Q: What does DFT-PBEsol give for the (10-11) Fe₃Ga₂ surface (No. 166) (slab thickness = 12.5 Å)?
A: The work function is 4.43 eV.

Task: estimate the DFT-PBEsol result for the (100) surface of WPt5 (Cmmm) (7.8 Å film).
Answer: work function 5.44 eV